compound, space group, case, method, remark, ²⁹Si principal hyperfine coupling constant (smallest in magnitude) [MHz], ²⁹Si hyperfine parameter A2 (principal values ordered by magnitude) [MHz], ²⁹Si A-tensor eigenvalue of greatest magnitude [MHz]
diamond cubic silicon, #227, "pair made of a selenium substitutional and a tin substitutional, charge +1, spin 1/2, about C3v symmetry, nucleus: Si with 4 Si at 2.35 to 2.36 Å, 3.7 Å from the atom with the most spin, mean of 6 alike", HSE, probably depends on the cell's size; the isotropic part lacks core polarization, -12.4, -13.3, -15.2
4H-silicon carbide, -, "pair made of beryllium replacing silicon and sulfur replacing carbon, 4H polytype, charge +1, spin 1/2, on the hexagonal site of Si and the quasi-cubic site of C, about C1 symmetry, nucleus: Si with 4 C at 1.87 to 1.89 Å, 1.87 Å from the atom with the most spin, the higher in isotropic coupling's size of 2 such", HSE, the isotropic part lacks core polarization, 24.2, 25.8, 27.4